First-principles data

Within r2SCAN+D4, příbramite (CuSbSe2) (Pnma, no. 62) is found to have an atomic volume of 23.6 Å³/atom.